Compound & Symmetry & Method & Result \\
\hline
Ba2Rh5B4 & Fmmm & r2SCAN meta-GGA & ε′(633 nm) 3.7; absorptive part ε_2 of the complex permittivity for 633 nm light 16 \\
Rh4Ir3Zn & C2/m, monoclinic & r2SCAN meta-GGA & interband contribution to ε_2 at 0.5 eV 155; interband contribution to ε_2 at 0.75 eV 138; interband contribution to ε_2 at 1 eV 116; interband contribution to ε_2 at 1.25 eV 100; interband contribution to ε_2 at 1.5 eV 74; interband contribution to ε_2 at 2 eV 42 \\